First-principles data

IrRuSrSi2(100) slab (space group I-4m2), 6.2 Å thick by PBEsol → surface energy 2.0 J/m²
zinc selenide (ZnSe) (space group R3m), (11-20) surface plane, 6.0 Å thick by HSEsol (remark: doubtful: it includes the strain energy of another functional's geometry) → surface energy 0.4 J/m²; vs expt.: ZnSe (F-43m): surface energy 0.6 J/m² ((110) face, fracture energy, fracture experiments)